Calculated properties

Ca₃AuSn₂ intermetallic (P4/mmm, #123) was studied in GGA-PBEsol, where its bulk modulus equals 47 GPa.
hafnium niobium oxide (HfNbO₄) (I4₁md, #109) was studied in r2SCAN meta-GGA (remark: doubtful: two programs disagree under PBEsol), where its ρ equals 7.594 g cm⁻³.
Ti₄Co₇Ni intermetallic (P2/m, #10) was studied in EAM (force field), where its Θ_D (elastic) equals 439.1 K.
Within HSE12s, InAl₂ intermetallic (R-3m, #166) is found to have a DOS within ~0.2 eV of E_F of 0.321 states/eV per atom, a polycrystalline shear modulus in the Voigt-Reuss-Hill approximation of 10.80 GPa, a Young's modulus E in the Hill approximation of 30.03 GPa, an elastic tensor component C11 of 68.42 GPa, an elastic tensor component C12 of 42.38 GPa and an elastic tensor component C13 of 31.04 GPa.
ZrTi₂Al₄ intermetallic (I4/mmm, #139) was studied in PET-OMAD-S (machine-learned potential), where its bulk modulus equals 101 GPa.
Co3N (P-6m2) was studied in DFT-LDA, where its magnetization M equals 0.87 Bohr magnetons per atom.
Within GGA-PBEsol, Ag₂BO₄Sc (I-4, #82) is found to have a bulk modulus of 138 GPa.
Within r2SCAN meta-GGA, Hf2SnSiO8 (Cmm2) (remark: doubtful: two programs disagree under PBEsol) is found to have an isotropic average of the lattice thermal conductivity tensor at room temperature of 10.36 W/mK and a mean phonon thermal conductivity κ_ph at room temperature, excluding phonon-isotope scattering of 10.43 W/mK.
cadmium titanium nitride (CdTiN₂) (R-3m, #166) was studied in r2SCAN+SOC, where its V/N equals 11.3 Å³ per atom.
RuCuZn intermetallic (P4/nmm, #129) (with the lattice vectors of RuCuAl) was studied in DFT-LDA, where its DOS within ~0.2 eV of E_F equals 0.300 states/eV per atom.
Within DFT-LDA, sodium lithium yttrium arsenide (NaLi₂YAs₂) (P-3m1, #164) is found to have a calculated band gap of 0.15 eV.
Cs₄GeS₆Si (Cm, #8) was studied in GGA-PBEsol, where its v_t (polycrystal) equals 1.387 km/s and its Θ_D (elastic) equals 144.3 K.
Within GGA-PBEsol, cesium cadmium arsenide (CsCd₄As₃) (P4/mmm, #123) is found to have a ΔH_f of -0.22 eV per atom.
Within PET-OMat-S (machine-learned potential), Al3Se2S2 (C2/m) is found to have a bulk modulus of 56 GPa.
Within DFT-LDA, As₃In₄N (Amm2, #38) ((001) biaxial strain, ε = -2.25%) is found to have a DOS within ~0.2 eV of E_F of 0.152 states/eV per atom.
Within GGA-PBEsol, cubic BaFeO3 (Pm-3m) (at 6 GPa) is found to have a lowest ω_opt(Γ) (< 0 if imaginary) of 186.9 cm^-1.
gallium aluminum nitride (Ga₂AlN₃) (P3m1, #156) (+1.5% [0001] uniaxial strain) was studied in HSE06+BSE, where its index of refraction n at a wavelength of 589 nm accounting for electron-hole attraction equals 2.341.
NaLi2ScP2 (P-3m1) was studied in r2SCAN meta-GGA, where its ρ equals 2.375 g cm⁻³, its mean NN distance equals 2.528 Å, its a equals 4.067 Å, its c equals 7.017 Å and its average distance from the Sc site to its 6 nearest neighbors equals 2.790 Å.
Within r2SCAN+D3(BJ), Zn4InGaO7 (P63/mmc) is found to have a relative permittivity ε_r (electronic contribution, averaged over directions) of 4.152 and an isotropically averaged refractive index n(λ → ∞) of 2.038.
Within r2SCAN+D3(BJ), CaK₂Rb₂Sb₄Sr₃ (Fmm2, #42) is found to have a ΔH_f of -0.96 eV per atom.
NbVMo₂ intermetallic (Imm2, #44) was studied in PET-OMAD-S (machine-learned potential), where its V/N equals 15.2 Å³ per atom.
Within DFT-LDA, AsCaMn₂N (Cmcm, #63) (remark: not the ground state) is found to have a magnetization M of 0.51 Bohr magnetons per atom.
molybdenum silicide (MoSi) (P2₁3, #198) was studied in r2SCAN meta-GGA (remark: doubtful), where its electron-phonon coupling strength λ equals 1.170 and its 300 K electron mean free path equals 1.358 nm.
NbW3RuC5 (P3m1) was studied in HSE06 hybrid DFT (remark: doubtful: it includes the strain energy of another functional's geometry), where its ΔH_f equals -0.05 eV per atom.